W2MoN3 (P-6m2), S substituting for N (next to 6 W), 1 in 12 | DFT (PBEsol) | substitution energy E_sub 2.26 eV
ordered CdSn2Se2.5S0.5 (No. 65) | rev-vdW-DF2 | cell volume per atom 25.8 Å^3/atom
ordered LaFeGe0.5Si0.5 (No. 99), aluminum substitutional on silicon, 1/4 substitution | r2SCAN meta-GGA | electronic DOS in a window of about ±0.4 eV centered on the Fermi energy 0.852 states/eV per atom
ilmenite MgTiO3, yttrium substitutional on magnesium, 1/8 substitution | r2SCAN meta-GGA | substitution energy E_sub -0.70 eV